Calculated properties

compound  case  functional  remark  result
bare (0001) face of cobalt  reaction [C4H9S]* + HfCl4 → Cl* + [C4H9S]HfCl3 at a full inhibitor layer of butanethiol (bound by BuSH → C4H9S* + ½ H2; 6.1 per nm²), less one molecule per cell,, in-plane cell area 1.47 nm², pressure of the gas 10 Pa  transition-state theory on rev-vdW-DF2//r²SCAN+rVV10  not checked against measurements; from a constrained structure, not a true saddle; the products lie above the transition state; the top may be a constrained point on the way into the layer; with estimated vibrations  log10 k_fwd (k_fwd in s⁻¹, adsorbed reactant) at 250 °C 4.9
non-crystalline HfO₂ with 6.7 surface OH groups per square nanometer  reaction O-[C4H12NSi]* + Hf(NO3)4 → O-Hf(NO3)3* + [C4H12NSi]NO3 at a full inhibitor layer of bis(dimethylamino)dimethylsilane (bound by SiMe2(NMe2)2 + H* → SiC4H12N* + C2H7N; 1.7 per nm²), in-plane cell area 1.19 nm², pressure of the gas 10 Pa  transition-state theory on HSE06-D3(BJ)//r²SCAN+rVV10  not checked against measurements; an unconfirmed saddle; one patch of a glass that a learned potential made; with estimated vibrations  log10 k_fwd (k_fwd in s⁻¹, adsorbed reactant) at 250 °C -11.1
bare (0001) face of ruthenium  reaction C5H7N2* + H2O → IMe + OH* at a full inhibitor layer of 1,3-dimethylimidazol-2-ylidene (bound by IMe → C5H7N2* + ½ H2; 3.8 per nm²), in-plane cell area 1.57 nm², pressure of the gas 10 Pa  transition-state theory on rev-vdW-DF2//r²SCAN+rVV10  r2SCAN+rVV10 missed its lab check on layers' densities and losses; may be too slow, as its settled product isn't used; with estimated vibrations  log10 k_fwd (k_fwd in s⁻¹, adsorbed reactant) at 250 °C -0.3
TiN(111) ending in a complete oxygen layer at the would-be nitrogen sites, with every third O atom bonded to H  reaction C5H13O2Si* + H2O → C5H14O3Si + H* at a full inhibitor layer of trimethoxy(propyl)silane (bound by Si(nPr)(OMe)3 + H* → SiC5H13O2* + CH4O; 1.8 per nm²), in-plane cell area 1.62 nm², pressure of the gas 10 Pa  transition-state theory on optB88-vdW//r²SCAN+rVV10  r2SCAN+rVV10 missed its lab check on layers' densities and losses; other bonds change too; with estimated vibrations  log10 k_fwd (k_fwd in s⁻¹, adsorbed reactant) at 250 °C -12.7
amorphous Al2O3 with 7.2 OH per nm²  reaction [C2H3O2]* + MoO2(acac)2 → acac* + [C2H3O2]MoO2(acac)* (MoO2(acac)2 = bis(acetylacetonato)dioxomolybdenum) at a full inhibitor layer of acetic acid (bound by AcOH + OH* → C2H3O2* + H2O; 5.4 per nm²), 1.11 nm² cell, gas at 10 Pa  transition-state theory on HSE06-D3(BJ)//r²SCAN+rVV10  not checked against measurements; a higher saddle may lie on the way; crowded by its periodic images; from a constrained structure, not a true saddle; one patch of a glass that a learned potential made; the reference layer relaxed to a lower form; the slab has a lower form; with estimated vibrations  log10 k_fwd (k_fwd in s⁻¹, adsorbed reactant) at 250 °C -21.9
Mo native oxide, modeled as a-MoO₃ with 4.1 OH/nm²  reaction O-H* + Ru(cymene)(chd) → O-Ru(chd)(cymene·H)* (Ru(cymene)(chd) = (1,3-cyclohexadiene)(p-cymene)ruthenium), in-plane cell area 1.46 nm², pressure of the gas 10 Pa  transition-state theory on rev-vdW-DF2//r²SCAN+rVV10  this method missed its lab check on sticking probabilities; a lower path may exist; a spin crossing wasn't calculated; a structure isn't fully relaxed; its electronic state is in doubt; one patch of a glass that a learned potential made; with estimated vibrations  log10 k_fwd (k_fwd in s⁻¹, adsorbed reactant) at 250 °C -3.3
bare (110) face of tungsten  reaction [C6H6N]* + HfCp2Cl2 → Cl* + [C6H6N]Hf(C5H5)2Cl* (HfCp2Cl2 = dichlorobis(cyclopentadienyl)hafnium) at a full inhibitor layer of aniline (bound by aniline → C6H6N* + ½ H2; 2.7 per nm²), in-plane cell area 1.48 nm², pressure of the gas 10 Pa  transition-state theory on rev-vdW-DF2//r²SCAN+rVV10  not checked against measurements; an unconfirmed saddle; with estimated vibrations  log10 k_fwd (k_fwd in s⁻¹, adsorbed reactant) at 250 °C -0.5
amorphous WO₃ with an OH density of 4.1 nm⁻², as a model of native W oxide  reaction O-H* + HfCl4 → O-HfCl3* + HCl at a full inhibitor layer of butylphosphonic acid (bound by BuPO3H2 + OH* → PC4H10O3* + H2O; 1.4 per nm²), less one molecule per cell,, in-plane cell area 1.46 nm², pressure of the gas 10 Pa  transition-state theory on ωB97M-V//r²SCAN+rVV10  not checked against measurements; one patch of a glass that a learned potential made; with estimated vibrations  log10 k_fwd (k_fwd in s⁻¹, adsorbed reactant) at 250 °C 6.4
β-Si₃N₄(0001) slab with coverages of 6.0 nm⁻² for Si-H and 6.0 nm⁻² for NH  reaction Si-H* + HfCp(NMe2)3 → Si-Hf(C5H5)(NMe2)2* + HNMe2 (HfCp(NMe2)3 = (cyclopentadienyl)tris(dimethylamido)hafnium), in-plane cell area 1.50 nm², pressure of the gas 10 Pa  transition-state theory on ωB97M-V//r²SCAN+rVV10  r2SCAN+rVV10 missed its lab check on sticking probabilities; a lower path may exist; with estimated vibrations  log10 k_fwd (k_fwd in s⁻¹, adsorbed reactant) at 250 °C -11.1
non-crystalline SiO₂ with 4.1 surface OH groups per square nanometer  reaction O-[C3H9Si]* + Ta(NtBu)(NMe2)3 → O-Ta(NtBu)(NMe2)2* + [C3H9Si]NMe2 (Ta(NtBu)(NMe2)3 = (tert-butylimido)tris(dimethylamido)tantalum) at a full inhibitor layer of (dimethylamino)trimethylsilane (bound by SiMe3(NMe2) + H* → SiC3H9* + C2H7N; 2.8 per nm²), in-plane cell area 1.45 nm², pressure of the gas 10 Pa  transition-state theory on rev-vdW-DF2//r²SCAN+rVV10  not checked against measurements; from a constrained structure, not a true saddle; one patch of a glass that a learned potential made; the slab has a lower form; with estimated vibrations  log10 k_fwd (k_fwd in s⁻¹, adsorbed reactant) at 250 °C -14.5
bare (111) face of copper  reaction Ru(EtCp)2 → Ru(EtCp)* + EtCp* (Ru(EtCp)2 = bis(ethylcyclopentadienyl)ruthenium) at a full inhibitor layer of butyltrihydroxysilane (bound by Si(nBu)(OH)3 → SiC4H11O3* + ½ H2; 5.4 per nm²), in-plane cell area 1.48 nm², pressure of the gas 10 Pa  transition-state theory on optB88-vdW//r²SCAN+rVV10  not checked against measurements; a surface atom is drawn up, over an unknown barrier; from a constrained structure, not a true saddle; the reference layer relaxed to a lower form; with estimated vibrations  log10 k_fwd (k_fwd in s⁻¹, adsorbed reactant) at 250 °C -26.5
Si(100)-(2×1) surface with one OH and one H per dimer and all OH groups aligned on one side of the row  reaction O-[C3H9Si]* + MoCl5 → O-MoCl4* + [C3H9Si]Cl at a full inhibitor layer of (dimethylamino)trimethylsilane (bound by SiMe3(NMe2) + H* → SiC3H9* + C2H7N; 3.4 per nm²), in-plane cell area 1.18 nm², pressure of the gas 10 Pa  transition-state theory on rev-vdW-DF2//r²SCAN+rVV10  not checked against measurements; an electron may have moved between the precursor and the surface; from a constrained structure, not a true saddle; with estimated vibrations  log10 k_fwd (k_fwd in s⁻¹, adsorbed reactant) at 400 °C -21.3
(0001)-oriented wurtzite ZnO with a hydroxyl-terminated surface carrying 5.6 bridged OH groups/nm²  reaction O-[C3H9Si]* + Hf(NMe2)4 → O-Hf(NMe2)3* + [C3H9Si]NMe2 (Hf(NMe2)4 = tetrakis(dimethylamido)hafnium) at a full inhibitor layer of (dimethylamino)trimethylsilane (bound by SiMe3(NMe2) + H* → SiC3H9* + C2H7N; 2.8 per nm²), in-plane cell area 1.44 nm², pressure of the gas 10 Pa  transition-state theory on HSE06-D3(BJ)//r²SCAN+rVV10  not checked against measurements; a higher saddle may lie on the way; from a constrained structure, not a true saddle; the polar slab has an unscreened field; with estimated vibrations  log10 k_fwd (k_fwd in s⁻¹, adsorbed reactant) at 250 °C -22.0
hydroxylated hexagonal La2O3(0001), with 10.0 OH per nm²  reaction MoCl5 → MoCl4* + Cl* at a full inhibitor layer of aniline (bound by aniline + OH* → C6H6N* + H2O; 3.3 per nm²), 1.20 nm² cell, gas at 10 Pa  transition-state theory on rev-vdW-DF2//r²SCAN+rVV10  not checked against measurements; a higher saddle may lie on the way; an unconfirmed saddle; other bonds change too; the adsorbed precursor is ionized, so this holds only at about one per cell; the inhibitors move aside, over an unknown barrier; the slab has a lower form; the surface has many forms, and lower ones may exist; with estimated vibrations  log10 k_fwd (k_fwd in s⁻¹, adsorbed reactant) at 400 °C 4.5
amorphous Si₂N₂O (1.7 NH₂/nm², 3.4 OH/nm², 3.4 NH/nm²)  reaction N-H* + Mo(PhEt)2 → N-Mo(PhEt)(PhEt·H)* (Mo(PhEt)2 = bis(ethylbenzene)molybdenum), in-plane cell area 1.18 nm², pressure of the gas 10 Pa  transition-state theory on ωB97M-V//r²SCAN+rVV10  r2SCAN+rVV10 missed its lab check on sticking probabilities; a lower path may exist; crowded by its periodic images; its edge-sharing tetrahedra may be unusually reactive; one patch of a glass that a learned potential made; the slab has a lower form; with estimated vibrations  log10 k_fwd (k_fwd in s⁻¹, adsorbed reactant) at 250 °C -13.1
w-CoO(0001) with a bridging OH density of 5.7 × 10¹⁴ cm⁻² (Co native oxide model)  reaction [C6H6N]* + Ru(tmm)(CO)3 → [C6H6N]Ru(tmm)(CO)2* + CO (Ru(tmm)(CO)3 = tricarbonyl(trimethylenemethane)ruthenium) at a full inhibitor layer of aniline (bound by aniline + OH* → C6H6N* + H2O; 3.6 per nm²), in-plane cell area 1.40 nm², pressure of the gas 10 Pa  transition-state theory on optB88-vdW//r²SCAN+rVV10  not checked against measurements; from a constrained structure, not a true saddle; this method nearly closes the oxide's gap; with estimated vibrations  log10 k_fwd (k_fwd in s⁻¹, adsorbed reactant) at 250 °C -26.3
amorphous RuO₂ film on Ru(0001) bearing 3.8 OH/nm² (model of the native oxide on Ru)  reaction Ru(chd)(CO)3 → Ru(CO)3* + chd* (Ru(chd)(CO)3 = tricarbonyl(1,3-cyclohexadiene)ruthenium), in-plane cell area 1.57 nm², pressure of the gas 10 Pa  transition-state theory on optB88-vdW//r²SCAN+rVV10  r2SCAN+rVV10 missed its lab check on sticking probabilities; a lower, reacted state exists; its electronic state is in doubt; one patch of a glass that a learned potential made; the saddle may be that of another motion; with estimated vibrations  log10 k_fwd (k_fwd in s⁻¹, adsorbed reactant) at 250 °C -2.9
bare (110) face of molybdenum  reaction HfCp2Me2 → Hf(C5H5)2Me* + Me* (HfCp2Me2 = bis(cyclopentadienyl)dimethylhafnium), in-plane cell area 1.12 nm², pressure of the gas 10 Pa  transition-state theory on rev-vdW-DF2//r²SCAN+rVV10  this method missed its lab check on sticking probabilities; a higher saddle may lie on the way; a lower path may exist; other bonds change too; the adsorbed molecule has a nearly broken bond  log10 k_fwd (k_fwd in s⁻¹, adsorbed reactant) at 250 °C 12.2
clean NiAl (110) facet  reaction MoO2Cl2 → MoO2Cl* + Cl* at a full inhibitor layer of aniline (bound by aniline → C6H6N* + ½ H2; 4.3 per nm²), in-plane cell area 0.92 nm², pressure of the gas 10 Pa  transition-state theory on rev-vdW-DF2//r²SCAN+rVV10  not checked against measurements; from a constrained structure, not a true saddle; the inhibitors move aside, over an unknown barrier; the top may be a constrained point on the way into the layer; with estimated vibrations  log10 k_fwd (k_fwd in s⁻¹, adsorbed reactant) at 400 °C -0.7